Simulation summary

| Crystal | Space group | Case | Functional | Remark | Result |
|---|---|---|---|---|---|
| ordered Mg0.25Cd0.25Zn0.5Se | I-42m | (103) face | r2SCAN meta-GGA | - | surface energy per unit area 0.55 J m-2 |
| LaPdGa3 | I-4m2 | - | r2SCAN+rVV10 | - | theoretical energy band gap 0.00 eV |
| Ti7Ni3 | P63mc | (11-20) surface, no spin | r2SCAN meta-GGA | - | surface energy per unit area 2.01 J m-2 |
| MnFe3Si4 | R3 | - | the RPA on formation and cohesion (on r2SCAN's orbitals) | from α-Mn | ΔE_f^RPA -0.306 eV/atom |